Simulation summary

When Cd2Hg2ZnS5 (Cm) is calculated with DFT (r2SCAN), the electron effective mass m* is 0.11 m_0.
When NaScP<sub>2</sub>O<sub>7</sub> (#5) is calculated with DFT (r2SCAN) (remark: doubtful), the electron effective mass m* is 3.15 m_0.